A Ga atom (neighbours O at 1.80, 1.86 and 1.87 Å; H at 1.60 Å; nearest metal In at 2.95 Å; 1.6 Å from the defect) at interstitial H (charge -1; as H on metal; nearest metals Ga at 1.6 Å, Zn at 1.8 Å, Zn at 2.9 Å, Zn at 3.2 Å and Zn at 3.3 Å) in a-InGaZnO₄ was studied in DFT (r2SCAN) (remark: not checked against measurements; a learned potential made the glass; the structure isn't a minimum in HSE06; usually not the lowest form at this charge; without the cell's charged background, about 0.2 eV higher per unit of positive charge; with the core hole its sign may differ), where its Ga 1s XPS binding energy shift (initial-state approximation) referenced to the mean of all Ga sites in the defect-free film equals 0.17 eV and its initial-state Ga 1s core-level binding energy shift relative to the same atom in the defect-free structure equals 0.23 eV.